Compound  Space group  System  Theory  Remark  Result  measured
Rh2 Sb1  Fm-3m  -  AM05  -  electronic DOS in a window of about ±0.2 eV centered on the Fermi energy 0.418 states/eV per atom; average electron speed at the Fermi level 7.077 10⁵ m/s  -
cesium iodate (CsIO3)  Pmn21  -  DFT (PBEsol)  -  refractive index n (λ = 589 nm) 2.213; k (589 nm) 0.000; refractive index n (λ = 193 nm) 1.927  -
B1 H1 N2 Sr2  R-3m  -  DFT (PBEsol)  -  VRH shear modulus G 14.13 GPa; E_VRH 38.00 GPa; elastic stiffness constant C11 77.47 GPa; elastic stiffness constant C12 43.63 GPa; elastic stiffness constant C13 25.55 GPa  -
Hf1 Pt2 Se8 Sn1  P2/m  uniaxially strained by +2.4% along [100], zero transverse strain  MACE-MPA-0+D3(BJ) (machine-learned potential)  -  strain-induced change in total energy 4.413 meV atom⁻¹; σ_uniaxial (tensile > 0) 2.499 GPa  -
Al6 Pd1 Y2  P-3m1  -  PET-MAD-S 1.6 (machine-learned potential)  -  volume 19 Å3/atom  -
Ba1 Cu3 Pd2  P6/mmm  -  PET-OMat-S (machine-learned potential)  -  volume 18 Å3/atom  -
Co4SiGe  P4/mmm  -  DFT (PBEsol)  -  volume 12 Å3/atom  -
Ag4 Ca1 Sb2  R-3m  -  MACE-MPA-0 (machine-learned potential)  -  lowest optical phonon frequency at Γ (imaginary shown as negative) 41.74 cm-1  -
Cu1 Zr2  C2/m  under 2.5 GPa pressure  DFT (PBEsol)  -  electronic DOS in a window of about ±0.2 eV centered on the Fermi energy 0.976 states/eV per atom  -
Ca3 Se2 Te1  P-3m1  under 2 GPa pressure  hybrid DFT (HSE06)  -  calculated minimum direct band gap 3.177 eV  -
S1 Te1 W1  R3m  (0001) biaxial strain, ε = -1.5%  PET-MAD-S 1.6+D3(BJ) (machine-learned potential)  -  volume 21 Å3/atom  -
VMoSi3Ge  Cm  +1.5% biaxial strain in the (100) plane  DFT (r2SCAN)  -  lowest optical phonon frequency at Γ (imaginary shown as negative) 174.8 cm-1  -
TaWNb4  Cmmm  -  PET-OMat-S (machine-learned potential)  -  volume 18 Å3/atom  -
GeSc2Se4  R3m  -  rVV10  without LO-TO splitting  highest optical phonon frequency at Γ 273 cm-1  -
Au1 Cu1 Zn4  C2/m  -  vdW-DF-cx  -  electronic DOS in a window of about ±0.2 eV centered on the Fermi energy 0.234 states/eV per atom  -
Li3Ag2HgAt6  P31m  -  hybrid DFT (HSE06)  -  formation energy per atom -0.9 eV/atom  -
As1 Cl1 Se1  P3m1  under 1 GPa pressure  rVV10  without LO-TO splitting  highest optical phonon frequency at Γ 265 cm-1  -
Cu1 Lu1 O2  R-3m  (10-10) biaxial strain, ε = +1%  hybrid DFT (HSE06)  without LO-TO splitting  highest optical phonon frequency at Γ 667 cm-1  -
Ag2 Si1 Te3  C2/c  -  AK13  doubtful  hole effective mass (harmonic mean over directions) 0.660 m_e  -
L21 TiCu2Al  -  (001) biaxial strain, ε = +0.8%  HISS  without LO-TO splitting  highest optical phonon frequency at Γ 307 cm-1  -
As1 Ga1 In5 P5  P3m1  (11-20) biaxial strain, ε = +1%  PBEsol0  -  calculated band-gap energy 1.4 eV  -
ScHf2N2  Immm  -  DFT (PBEsol)  -  longitudinal wave velocity of the polycrystalline aggregate 5.654 km s⁻¹; polycrystalline shear wave velocity 3.326 km s⁻¹; Debye temperature (elastic) 458.1 K  -
Al1 Cu4 Hf1  F-43m  -  revTPSS  -  volume 13 Å3/atom  -
stannite Cu2HgSnSe4  I-42m  -  HISS  -  calculated band-gap energy 0.8 eV  band gap 0.17 eV (stannite, 300 K, direct)